DFT results

Within hybrid DFT (HSE06), Si$_3$Ge$_2$Sn (010) in No. 8 (H-terminated 4.0 Å slab) is found to have a calculated E$_g$ of 2.6 eV.
Bi3SbSe2Te4 in Cm was studied in r²SCAN+D3(BJ), where its calculated E$_g$ equals 0.7 eV.
TiNi5 in F-43m was studied in DFT-LDA, where its calculated E$_g$ equals 0.0 eV.
Within HSEsol, the (100) surface of Ba2SrAg in Pnma (8.5 Å film) is found to have a calculated E$_g$ of 0.0 eV.
A slab cut parallel to the (010) plane of BaAg (slab thickness of about 10 Å) was studied in BEEF-vdW, where its calculated E$_g$ equals 0.0 eV.
Within hybrid DFT (HSE06), NaBeSb (11$\bar{2}$0) in No. 194 (6.2 Å thick layer) is found to have a calculated E$_g$ of 1.5 eV.
Within DFT (PBEsol), a slab cut parallel to the (001) plane of IrGeSe (thickness ≈ 14 Å, indices referred to the ordered cell) is found to have a calculated E$_g$ of 0.0 eV.
Within HSE12s, MnAl$_6$Si$_2$ (10$\bar{1}$0) in No. 189 (17.7 Å thick layer) is found to have a calculated E$_g$ of 0.0 eV.